{"formula": "clean NiSi(010) slab (Miller indices referred to the Pnma cell with b shortest)", "case": "surface Ni atom (bonded to 4 Si, and to Si of the adsorbate; level with the adsorbate-free surface's top heavy atom) beside reacted Si2Cl6 (split into Cl4Si2 (on Ni and Si) and 2 × Cl (on Si)), coverage 0.89 per nm²", "xc": "r²SCAN ΔSCF on r²SCAN+rVV10 geometries", "remark": "its lab check passed, but had no case like this; the thin slab distorts; the surface is metastable, as it has a lower form; its calibration, in a metal, may not carry over; other products may be lower", "binding energy Eb of the nickel 2p3/2 level with respect to the Fermi energy after calibration to one experimental line [eV]": 853.72}
{"formula": "clean NiAl(110) slab", "case": "surface Ni atom (bonded to 6 Al and 4 Ni, and to B of the adsorbate; 0.2 Å below the adsorbate-free surface's top heavy atom) beside intact adsorbed BH3, coverage 1.08 per nm²", "xc": "PBEsol ΔSCF on r²SCAN+rVV10 geometries", "remark": "its lab check passed, but had no case like this", "binding energy Eb of the nickel 2p3/2 level with respect to the Fermi energy after calibration to one experimental line [eV]": 852.76, "Ni 2p3/2 core-level shift with respect to the substrate line [eV]": -0.11}